We ran RPBE on r2SCAN+rVV10 geometries on a shorted capacitor of polar (Pca21) Hf0.5Zr0.5O2 (001) between Ru(0001) electrodes (8 cation planes thick, ordered alloy, hcp Ru strained to fit the film, abrupt single-domain model, polarization counted from cubic fluorite, polarized from bottom to top, with one O moved from the film's outermost layer into the electrode at the bottom interface, one per 79 Å², neutral cell) (remark: the same calculation in r2SCAN+rVV10 missed its lab check; the electrode is strained by up to 5.9%) and found that its energy to move that O into the electrode is 3.98 eV.
When a ferroelectric o-phase (Pca21) Hf0.5Zr0.5O2 (001) layer between two grounded Zr-terminated ZrB2 (0001) contacts (8 cation planes thick, ordered alloy, AlB2-type ZrB2 strained to fit the film, abrupt single-domain model, polarization counted from cubic fluorite, polarized from bottom to top, with one O moved from the film's outermost layer into the electrode at the top interface, one per 79 Å², neutral cell) is calculated with PBEsol with a finer k-mesh on r2SCAN+rVV10 geometries (remark: the same calculation in r2SCAN+rVV10 missed its lab check; the moved atom left the layer that it was put in; the film became distorted at an interface), the energy to move that O into the electrode is 0.09 eV.